KCNTe (space group Pbcm); DFT-PBEsol; CBM effective mass: 0.77 m₀
C10H14O4Pd (space group P-1); DFT-HSE06 (remark: doubtful); CBM effective mass: 4.66 m₀
Ba2CPNIBr (space group Pm); HLE17 (remark: doubtful); CBM effective mass: 2.06 m₀
BaCdTiSe4 (space group P21/m); DFT-PBEsol (remark: doubtful); CBM effective mass: 1.51 m₀
C2F3N (space group P2_1/c), at 1.5 GPa; DFT (LDA); CBM effective mass: 2.33 m₀
sodium hexafluorotantalate (space group P4_2/mcm), +4.5% shear strain between [001] and [110]; DFT-HSE06 (remark: doubtful); CBM effective mass: 6.55 m₀
Hg2MgZnSe4 (space group Aem2); DFT-PBEsol (remark: doubtful: the gap is so narrow that the bands may be inverted); CBM effective mass: 0.03 m₀
In4Al3P2As5 (space group R3m); DFT-PBEsol; CBM effective mass: 0.05 m₀
C6H22Br4N2Sn (space group P-1); DFT (LDA); CBM effective mass: 0.97 m₀
Ag3CuS2 (space group I4_1/a); DFT-HSE06; CBM effective mass: 0.40 m₀
LiNbO3-type magnesium titanate, +0.75% uniaxial strain along [1-100]; MGGAC (remark: doubtful: the k-points may have missed a band edge, or a crossing of bands); CBM effective mass: 1.88 m₀
CH6F6N3Sb (space group R-3m); rVV10; CBM effective mass: 1.02 m₀
Li3CrO3H3 (space group R3); DFT-r2SCAN (remark: doubtful); CBM effective mass: 4.65 m₀
LiNbTe2 (space group P6_3/mmc); DFT-PBEsol; CBM effective mass: 0.45 m₀
Cu2CoAlO4 (space group P-3m1); MS-PBEl; CBM effective mass: 1.38 m₀
CaMgPF (space group P4/nmm); GLLB-SC; CBM effective mass: 0.44 m₀
KCaSbCl6 (space group P312); DFT-r2SCAN; CBM effective mass: 1.17 m₀
C4F6 (space group R-3m); HSE06+D3 (remark: doubtful); CBM effective mass: 4.21 m₀
Zr4Rh4SbAs3 (space group P-43m), -0.75% uniaxial strain along [001]; DFT-PBEsol (remark: doubtful); CBM effective mass: 0.32 m₀
LiCa2AgCl6 (space group R3), at 1 GPa; DFT-r2SCAN; CBM effective mass: 0.53 m₀
Ca5P8 (space group C2/m); DFT-HSE06; CBM effective mass: 0.47 m₀
C10H12N2 (space group P2_1/c), at 1 GPa; r2SCAN+D3(BJ); CBM effective mass: 1.30 m₀
AgSc4AlSe8 (space group P-42m), +2.4% uniaxial strain along [100]; OFR2; CBM effective mass: 2.18 m₀
hafnium oxide (space group Pca2_1), -1.5% uniaxial strain along [001]; DFT-HSE06; CBM effective mass: 1.67 m₀
Tl2ZnF4 (space group I4/mmm); DFT-HSE06; CBM effective mass: 0.46 m₀
In2Al2BP5 (space group Cm); DFT (LDA); CBM effective mass: 0.44 m₀
BaSrSnS4 (space group P2_1/m); DFT-PBEsol (remark: doubtful); CBM effective mass: 0.43 m₀
KMn2Cl7 (space group Cmmm); DFT-HSE06 (remark: not the ground state); CBM effective mass: 0.62 m₀
3C-SiC (space group F-43m), -1% biaxial strain in the (111) plane; DFT-PBEsol; CBM effective mass: 0.29 m₀; vs experiment: unstrained SiC (zincblende, F-43m): electron mass = 0.31 m_e
C22H24Se4 (space group P-1), on the lattice of C22H24S4; rVV10 (remark: doubtful); CBM effective mass: 2.96 m₀
BaScSiF (space group P4/nmm); DFT (LDA); CBM effective mass: 2.25 m₀
C8H12O4 (space group P-1), at 2 GPa; HSE06+D3(BJ); CBM effective mass: 3.95 m₀